Simulation summary

When BeZnS₂ (Pna2₁) is calculated with r2SCAN (remark: no self-trapped carrier was found), the electron self-trapping energy is 0.00 eV. When the (0 0 1) facet of CdPt₂Ti (P4/mmm) is calculated with r2SCAN, the surface energy is 1.17 J/m². When CuGe₂ (Cmcm) is calculated with r2SCAN, the volume is 19.0 Å³ per atom. When Cu₈Cs₃Sb₄ (C2/m) is calculated with vdW-DF3-opt2, the density is 5.87 g/cm³, the energy above competing phases is 80 meV/atom and the states at Fermi level is 0.32 per eV per atom. When AgSbSe (Pnma) is calculated with r2SCAN+rVV10, the density is 5.91 g/cm³, the energy above competing phases is 70 meV/atom and the cohesive energy is 2.98 eV/atom. When Nb₈Ba₅TlKO₂₆ (P4/mmm) is calculated with r2SCAN, the mean surface energy of the equilibrium shape is 0.21 J/m², the share of the equilibrium shape on its main form of face is 84 % and the elongation of the equilibrium shape is 1. We ran r2SCAN, against HSE06's band edges on a potassium interstitial defect in AlNdO₃ (I4/mcm) (remark: 4f levels left out) and found that its defect's donor level, below the conduction-band bottom is 0.42 eV and its defect's deepest level, from the nearer band edge is 0.42 eV. When ReLiN₂ (P6₃/mmc) is calculated with HSE06, the calculated band gap is 0.81 eV. We ran the study of a defect (r2SCAN, against HSE06's band edges) on interstitial H in Na3SbO (P1) and found that its defect's formation energy in mid-gap, under the growth that favours it is 0.98 eV. We ran r2SCAN on Ru₄HgK₃O₁₂ (R3) and found that its density is 5.27 g/cm³, its cohesive energy is 4.34 eV/atom and its states at Fermi level is 0.20 per eV per atom. When ZnMgSe₂ (P4̄m2) is calculated with r2SCAN, the volume is 24.4 Å³ per atom. We ran r2SCAN on Fe3Pd (P4/mmm) and found that its density is 8.88 g/cm³, its energy above competing phases is 22 meV/atom, its cohesive energy is 4.57 eV/atom and its states at Fermi level is 0.76 per eV per atom. We ran RPBE on the (0001) facet of Pd₃Na₂RbP₂ (R3̄m) (remark: relaxed again to a volume 8% larger than its try's) and found that its adsorption energy of H by RPBE is -0.07 eV. When the (0001) surface of Co2AlGe2 (P-3m1) (slab: large) is calculated with BEEF-vdW, on RPBE's structures, the adsorption energy of COOH by BEEF-vdW is -0.32 eV, the adsorption energy of HCOO by BEEF-vdW is -0.52 eV and the adsorption energy of COOH less that of HCOO by BEEF-vdW is 0.20 eV. We ran r2SCAN on the (110) surface of Lu2CuAl (P4/mmm) and found that its surface energy is 1.31 J/m². We ran r2SCAN on the (0 0 1) facet of Ru₂LaGe₂ (I4/mmm) and found that its work function is 2.25 eV.